[r2SCAN+rVV10] K2S2O7 [C2/c]: magnetic moment = 0.00 μB/atom
[r2SCAN meta-GGA] Ca6Au2N3Cl [P-3m1]: magnetic moment = 0.00 μB/atom
[r2SCAN+rVV10] tetragonal KLiZnS2 [No. 119]: volume = 20.1 Å³/atom
[r2SCAN+U+rVV10] trigonal MnTiI4 [No. 164]: magnetic moment = 0.00 μB/atom
[r2SCAN meta-GGA] cubic Y6NiAl2 [No. 225]: density = 4.31 g/cm³, energy above competing phases = 182 meV/atom, cohesive energy = 4.21 eV/atom, states at Fermi level = 0.72 per eV per atom
[PBE+U] tetragonal Na2CoF6 [No. 136]: volume = 13.7 Å³/atom
[HSE06+D3] tetragonal KLa2Cl5 [No. 140]: magnetic moment = 0.00 μB/atom
[DFT (PBE)] cubic U3Cu3P4 [No. 220]: volume = 17.5 Å³/atom
[r2SCAN+rVV10] orthorhombic ordered In0.75Ga0.25Br [No. 25]: volume = 30.0 Å³/atom
[r2SCAN meta-GGA] cubic MnIr3 [No. 221]: volume = 13.9 Å³/atom
[r2SCAN+rVV10] hexagonal PbTaO4 [No. 194]: formation energy = -2.05 eV/atom
[r2SCAN meta-GGA] NiAs-type MgS [P63/mmc]: magnetic moment = 0.00 μB/atom
[r2SCAN+U, with Eu³⁺ and U = 5 eV] monoclinic La3EuO4Se2 [No. 6], U: 5, valence: 3: position of the highest filled 4f level by r2SCAN+U = -5.4 eV, position of the lowest empty 4f level by r2SCAN+U = 0.4 eV
[r2SCAN meta-GGA] UMgPt2 [Fm-3m]: density = 14.01 g/cm³, energy above competing phases = 78 meV/atom, cohesive energy = 5.43 eV/atom, states at Fermi level = 0.89 per eV per atom
[DFT (PBE)] cubic Si(CN2)2 [No. 224]: volume = 21.4 Å³/atom
[DFT (PBE)] hexagonal Ce2Os3Pt [No. 194], no spin: bulk modulus = 188 GPa